Computed values

magnesium zinc cadmium telluride (MgZnCd$_5$Te$_7$) (Cm)
functional: DFT (PBEsol)
hole mass (harmonic mean over directions): 0.199 m_e
shear modulus (Hill average): 14.70 GPa
Young's modulus (Hill average): 39.43 GPa
highest zone-centre vibration of the computed cell: 253.0 cm⁻¹
energy of mixing from Mg2Cd5Te7 and Zn2Cd5Te7 in the Imm2 structure: 1.146 meV/atom
Poisson's ratio (Hill average): 0.341